HfSe4Zr in C2/m, monoclinic, isolated sheet, 2 monolayers / PBE0@PBE / computed smallest direct gap: 1.793 eV
C4HfNb2Ti in C2/m, monoclinic / SevenNet-l3i5 (machine-learned potential) / lowest optical phonon at the zone centre (negative if imaginary): 117.3 cm⁻¹
Bi3Ga3InP in R3m, rhombohedral / r2SCAN meta-GGA / density of states within about 0.4 eV of the Fermi level: 0.111 states/eV per atom
ilmenite NaSbO3 in R-3, neutral Sb vacancy, 40-atom cell / SCAN / computed widest gap near the Fermi level: 1.534 eV / computed gap between filled and empty levels: 0.730 eV; vs experiment: undoped NaSbO3 (ilmenite, R-3): band gap = 3.6 eV
CoAgAl2 in P4/mmm, (110) surface, 8.1 Å film / PET-OMat-S (machine-learned potential) / surface energy: 1.3 J/m²
AgFeO2 in R-3m, rhombohedral, substitutional Mn impurity at the Fe site, x_Mn = 25% / DFT-LDA / density of states within about 0.4 eV of the Fermi level: 0.568 states/eV per atom / spin polarisation near the Fermi level: -73.60 % / net spin moment of the cell: 5.439 μB / largest spin moment on one atom: 2.279 μB
MgTe3Zn2, thin film exposing the (100) face, parent-cubic {110} orientation, thickness of about 11 Å, with replacement of the outermost tellurium by sulfur / DFT (PBEsol) / computed smallest direct gap: 1.339 eV
MoSe2, substitutional vanadium impurity at the Mo site in a sheet, x_V = 25% / HSE06 hybrid DFT / computed widest gap near the Fermi level: 0.615 eV / net spin moment of the cell: 0.989 μB / largest spin moment on one atom: 1.142 μB